[DFT-HSE06] Sc2HfLi (space group P4/mmm, No. 123): density of electronic states g(E) within roughly 0.2 eV on either side of the Fermi level = 0.918 states/eV per atom, ⟨vF⟩ = 2.699 10⁵ m/s, G_VRH = 19.94 GPa, Hill-averaged Young's modulus = 51.46 GPa, c11 = 94.54 GPa, c12 = 23.73 GPa
[DFT-PBEsol] K2AgSbO4 (space group I-4, No. 82), ε_biax = -1% in the (001) plane (remark: doubtful): ε∞ (isotropic average) = 3.941, n_avg (long-wavelength limit, mean over directions) = 1.985
[DFT (LDA)] SrLaRu2Sn2 (space group P4mm, No. 99): average volume per atom = 24.2 A^3/atom
[rVV10] Ti3S2Se4 (space group P3m1, No. 156): formation energy = -1.21 eV atom⁻¹
[MACE-MPA-0 (machine-learned potential)] InNiCu2Sn8 (space group I4/mmm): G_VRH = 6.88 GPa, Hill-averaged Young's modulus = 19.88 GPa, c11 = 76.94 GPa, c12 = 54.54 GPa, c13 = 46.95 GPa, c33 = 85.59 GPa
[DFT-HSE06] LaPd4Al3 (space group R-3m, No. 166): formation energy = -1.03 eV atom⁻¹
[DFT-PBEsol] Nb3Al5 (space group Pmmm, No. 47): density of electronic states g(E) within roughly 0.2 eV on either side of the Fermi level = 0.552 states/eV per atom, G_VRH = 73.74 GPa, Hill-averaged Young's modulus = 188.3 GPa, VRH Poisson's ratio = 0.277, polycrystalline longitudinal sound velocity = 6.687 km/s, transverse acoustic velocity vT in polycrystalline form = 3.713 km/s
[PET-OMAD-S (machine-learned potential)] Zr3MoRu2 (space group P4/mmm): lowest optical-branch frequency at the BZ center (negative for an imaginary mode) = 76.22 cm-1
[DFT-r2SCAN] HfAl2 (space group Cmmm, No. 65): calculated band-gap energy = 0.00 eV
[HSE06+D3(BJ)] HfZrTiSe6 (space group P312), at 0.5 GPa: calculated band-gap energy = 0.30 eV
[DFT-HSE06] SrHg2Ge2 (space group I4/mmm, No. 139): average volume per atom = 24.8 A^3/atom
[GW (G0W0@r²SCAN)] Ca5AsP7 (space group Cm, No. 8): calculated band-gap energy = 2.08 eV
[MACE-MPA-0 (machine-learned potential)] HfNi3Zn4 (space group I4/mmm, No. 139): average volume per atom = 13.7 A^3/atom
[MS-PBEl] Mg2AlBiO6 (space group R3, No. 146) (remark: doubtful): mh* (harmonic average over directions) = 1.913 m₀
[DFT-HSE06] LiCaCO3F (space group P-6m2, No. 187): calculated Eg (direct) = 5.635 eV
[DFT-PBEsol] Cd5In2S8 (space group I-4m2, No. 119): c33 = 57.84 GPa, c44 = 26.15 GPa, highest zone-center phonon frequency of the computed cell = 316.0 cm-1, VRH Poisson's ratio = 0.332, polycrystalline longitudinal sound velocity = 3.814 km/s, transverse acoustic velocity vT in polycrystalline form = 1.912 km/s
[HSEsol] SrMgAu2Si2 (space group P-3m1, No. 164) (remark: without LO-TO splitting): highest Γ-point phonon frequency = 289 cm-1
[DFT-r2SCAN] Ti2CoAl3 (space group R-3m, No. 166), at a pressure of 8 GPa: average volume per atom = 13.9 A^3/atom
[DFT-PBEsol] ordered Sn0.5Si0.5S2 (space group I-4, No. 82): formation energy = -0.52 eV atom⁻¹
[r²SCAN+SOC] SrMgAgZn (space group R3m, No. 160): average volume per atom = 26.0 A^3/atom
[DFT-r2SCAN] chalcopyrite ZnSiSb2: lowest optical-branch frequency at the BZ center (negative for an imaginary mode) = 60.23 cm-1
[DFT-r2SCAN] CrMo2Fe6Si3 (space group Immm, No. 71) (remark: doubtful: it relaxed to a cell whose proportions differ from the given one's by over 8%): net spin moment = 0.36 Bohr magnetons per atom
[DFT-r2SCAN] PbSiGe2 (space group C2/m, No. 12): average volume per atom = 26.1 A^3/atom
[DFT-HSE06] RbNaAg4Au2S4 (space group C2/m): mass density = 5.022 g cm⁻³, avg. NN distance rNN = 2.544 Å, unit-cell edge length a = 15.87 Å, unit-cell parameter b = 5.727 Å, c lattice constant = 10.74 Å, lattice angle β of the conventional cell = 134.0 °